With r2SCAN, we obtain for a complex of one oxygen vacancy and 2 hydrogen atoms near the interface between HfO$_{2}$/SiO$_{2}$ and Si$_{0.75}$Ge$_{0.25}$(001) strained to the Si lattice (1.3 Å into the amorphous SiO2 from interface 1, the upper (001) face of Si0.75Ge0.25 against SiO2) (remark: one site in one model; this method missed its lab check) a Si-H bond length, charge state 0 of 1.476 angstrom, a harmonic Si–H stretching wavenumber in charge state 0 of 2240 cm-1, an anharmonic Si-H stretch wavenumber, charge state 0 of 2171 cm-1, a harmonic ν̃(Si–D) for defect charge 0 of 1612 cm-1 and a ν$_{anh}$(Si-D), charge 0 of 1576 cm-1.